DFT results

We ran r2SCAN meta-GGA on TaNiCu<sub>4</sub> in F-43m (cell parameters taken from TaPtCu<sub>4</sub>) and found that its average distance from each atom to its closest neighbor is 2.515 Å and its Ni-site bond length averaged over the 16 nearest neighbours is 2.825 Å. We ran r2SCAN meta-GGA on PdTe5 in P2/m (+1.8% shear strain between [100] and [010]) and found that its average distance from each atom to its closest neighbor is 2.786 Å, its shortest Te–neighbor distance in the first coordination shell is 2.712 Å and its longest Te–neighbour distance in the first coordination sphere is 3.511 Å. When Rb<sub>4</sub>ClBr<sub>3</sub> in Pm-3m ([110] axis strained by +2.4%, remaining dimensions unchanged) is calculated with HSE06 hybrid DFT, the average distance from each atom to its closest neighbor is 3.452 Å, the shortest Cl–neighbor distance in the first coordination shell is 3.452 Å and the longest Cl–neighbour distance in the first coordination sphere is 3.494 Å. When Zr<sub>3</sub>WSSe<sub>7</sub> in Pm (cell parameters taken from Mo<sub>3</sub>WSSe<sub>7</sub>) is calculated with r2SCAN+rVV10, the average distance from each atom to its closest neighbor is 2.534 Å and the Zr-site bond length averaged over the 6 nearest neighbours is 2.602 Å.